Computed values

* vacant Ge site near the interface between a SiO2 layer and the underlying Si0.75Ge0.25(110) held at the in-plane lattice constant of Si, 4.6 Å deep in Si0.75Ge0.25, measured from interface 2, 4-fold coordinated by Si: r²SCAN (remark: one site in one model; the defect moves or rebonds away from this site; the same calculation in HSE06 missed its lab check) E(+1/-2) − EV, with EV of Si0.75Ge0.25 0.18 eV
* H_i near the HfO2/SiO2/Si0.75Ge0.25(001) interface (Si0.75Ge0.25 strained to Si), 0.1 Å into the Si0.75Ge0.25 from interface 1, the upper (001) face of Si0.75Ge0.25 against SiO2, bonded to 1 Ge + 1 Si at charge +1, bonded to 1 Si at charge -1: HSE06 (remark: one site in one model; this method missed its lab check) E(+1/0) − EV, with EV of Si0.75Ge0.25 0.50 eV, thermodynamic transition level (+1/0), energy below the conduction band edge of Si0.75Ge0.25 0.41 eV, ε(+1/0) − E_VBM, a-SiO2 4.72 eV, thermodynamic transition level (+1/0), energy below the conduction band minimum of amorphous SiO2 2.75 eV, ε(+1/0) − E_VBM, a-HfO2 3.96 eV, thermodynamic transition level (+1/0), energy below the conduction band minimum of amorphous HfO2 1.60 eV